alpha-quartz silica, P-P pair (P_Si–P_Si), N↑ − N↓ equivalent to 1 μB at q = +1 and 0 μB at q = 0; r2SCAN + one-dimensional multiphonon theory with HSE06 coupling (remark: one charge is never the lowest (negative U); one vibration describes it poorly; from an extrapolated curve; other routes probably dominate; such values missed their lab check badly, and real capture can be far faster); electron trapping cross-section at 300 K, direct multiphonon mechanism, trap charge +1 before capture: 7e-16 cm²
m-hafnium oxide, F-In pair (F_O–In_Hf), charge -1, spin 1/2, on the O site with 3 Hf at a mean 2.08 Å, about C1 symmetry, nucleus: O with 3 Hf at 2.07 to 2.19 Å and 1 In at 2.41 Å, 2.41 Å from the atom with the most spin; DD-PBE0 on HSE06 geometries (remark: this charge is never the stable one); isotropic ¹⁷O hyperfine constant A_iso: -77.1 MHz; anisotropic part b of the ¹⁷O hyperfine interaction (A∥ = a_iso + 2b): -3.48 MHz; eQV_zz/h at the ¹⁷O nucleus: -0.99 MHz; Voronoi atomic spin population ρ: 0.053 electrons